Calculated properties

Eu2YTaO6 (space group P21/c) | r²SCAN+U | mean spins with what they induce (Eu): 6.99 μB
CaRu2Zn2B (space group P4/mmm, #123) | r²SCAN | reflectance (450 nm): 45 % | reflectance (550 nm): 42 % | reflectance (633 nm): 35 % | reflectance (650 nm): 35 %
LuMoO4Br (space group P-1, #2) | r²SCAN | elastic constant (C11): 105 GPa | elastic constant (C12): 31.1 GPa | elastic constant (C13): 40.4 GPa | elastic constant (C22): 142 GPa | elastic constant (C23): 27.5 GPa | elastic constant (C33): 123 GPa
Na4InRh3O8 (space group R-3m, #166) | r²SCAN shifted to the HSE06 gap | refractive index at 589 nm (across c): 2.35 | refractive index at 589 nm (along c): 2.06